Calculated properties

compound, space group, case, functional, wavenumber of the lowest-lying optical phonon at the Brillouin zone centre (negative if imaginary) [cm⁻¹]
A15 V3Ir, Pm-3n, +2.4% biaxial strain in the (111) plane, HSE06, 141.1
AgLaZnIn2, I4mm, -, SevenNet-0 (machine-learned potential), 40.79
NbMoSe3Te, P3m1, -, rVV10, 21.40
ZrPd3Au2, Cmmm, biaxially strained by +2% in the (001) plane, r2SCAN, 69.29